With r2SCAN+D3(BJ), we obtain for an As substitutional on Te (AsTe) (site 1 of 2) in MoSeTe (Pmn21, no. 31) (25% As) an electronic density of states near the Fermi level (within about 0.4 eV) of 0.318 states/eV per atom.

With r2SCAN, we obtain for an As substitutional on P (AsP) in diiridium phosphide (Fm-3m, no. 225) (1 in 8) an electronic density of states near the Fermi level (within about 0.4 eV) of 0.310 states/eV per atom.

Calculations on a neutral Pb-site vacancy (VPb) in PbGe (F-43m, no. 216) (32-atom cell) with RPBE (remark: doubtful) yield an electronic density of states near the Fermi level (within about 0.4 eV) of 0.410 states/eV per atom.

With LDA, we obtain for LiSc (C2/m, no. 12) an electronic density of states near the Fermi level (within about 0.4 eV) of 1.303 states/eV per atom and a ΔE_mix vs. P63/mmc Sc and P63/mmc Li of 218.2 meV atom⁻¹.

Calculations on a Zr substitutional on Ca (ZrCa) in CaB3C3 (R3m, no. 160) (1 in 4) with r2SCAN (remark: doubtful) yield an electronic density of states near the Fermi level (within about 0.4 eV) of 0.232 states/eV per atom.

With r2SCAN, we obtain for a Hf substitutional on W (HfW) (site 1 of 2) in W3MoSi8 (P2/m, no. 10) (1 in 6) an electronic density of states near the Fermi level (within about 0.4 eV) of 0.214 states/eV per atom.

With r2SCAN, we obtain for SnGe (Fmmm, no. 69) (under +3% of biaxial strain in the (001) plane) an electronic density of states near the Fermi level (within about 0.4 eV) of 0.416 states/eV per atom.

With PBEsol, we obtain for MgB2Si2 (P21/c, no. 14) an electronic density of states near the Fermi level (within about 0.4 eV) of 0.286 states/eV per atom.

Calculations on a Hf substitutional on Ti (HfTi) in β-Ti3Au (16.7% Hf) with rev-vdW-DF2 yield an electronic density of states near the Fermi level (within about 0.4 eV) of 1.094 states/eV per atom.

Calculations on an atomically thin sheet of ferrous sulfide with WC yield an electronic density of states near the Fermi level (within about 0.4 eV) of 0.577 states/eV per atom.

Calculations on a Sn substitutional on Sb (SnSb) in Zr5SiSb3 (P63/mcm, no. 193) (16.7% Sn) with PBE yield an electronic density of states near the Fermi level (within about 0.4 eV) of 0.423 states/eV per atom.

Calculations on a neutral Al-site vacancy (VAl) (site 6 of 6) in Ta2NbWAl12 (Pmmm, no. 47) (32-atom cell) with r2SCAN yield an electronic density of states near the Fermi level (within about 0.4 eV) of 0.210 states/eV per atom.

With r2SCAN, we obtain for a Pd substitutional on Cu (PdCu) in LaCu2Si2 (I4/mmm, no. 139) (25% Pd) (remark: doubtful: the k-mesh, or the interpolation on it, may be too coarse) an electronic density of states near the Fermi level (within about 0.4 eV) of 0.333 states/eV per atom.

Calculations on neutral O at an interstitial site (O_i) in Nb3W2C2N3 (P3m1, no. 156) (40-atom cell) with r2SCAN+rVV10 yield an electronic density of states near the Fermi level (within about 0.4 eV) of 0.149 states/eV per atom.

Calculations on a neutral Hf vacancy in MgHf (R-3m) (32-atom cell) with r2SCAN yield an electronic density of states near the Fermi level (within about 0.4 eV) of 0.757 states/eV per atom.

With PBE, we obtain for a P substitutional on C (PC) in dititanium carbide (C2/m, no. 12) (1 in 12) an electronic density of states near the Fermi level (within about 0.4 eV) of 0.670 states/eV per atom.